{"formula": "MnVAsP", "sg": "P3m1", "case": "at 3 GPa", "xc": "CHGNet 0.3.0 (machine-learned potential)", "cell volume per atom [Å³ per atom]": 13.3}
{"formula": "ordered SrHf₀.₅Ti₀.₅O₃", "sg": "#38", "case": "+1.5% biaxial strain in the (100) plane", "xc": "MACE-MPA-0 (machine-learned potential)", "cell volume per atom [Å³ per atom]": 13.7}